HSE06 run on O3 Pm2 in P-3m1, conduction electrons finished: Seebeck coefficient at 300 K (doping 1e+18 per cm³) = -518 μV/K, Seebeck coefficient at 300 K (doping 1e+19 per cm³) = -322 μV/K, Seebeck coefficient at 300 K (doping 1e+20 per cm³) = -142 μV/K, Seebeck coefficient at 300 K (doping 1e+21 per cm³) = -51 μV/K
r²SCAN with spin–orbit coupling run on Ga1 Rh2 Sb1 Ta2 in I-42d, p-type carriers (remark: The undoped crystal's own electrons and holes change the coefficient by 10 μV/K or more up to 10¹⁹ per cm³ at 900 K, and the second set's often at heavier doping and lower temperature too. Those values, of which some even have their sign reversed, hang on the gap, and on giving electrons and holes the same relaxation time. HSE06 gives these bands a gap of 1.27 eV) finished: highest power factor over relaxation time (with a coefficient of at least 100 microvolt per K, 300 K) = 7.3 ×10¹⁰ W/(m K² s)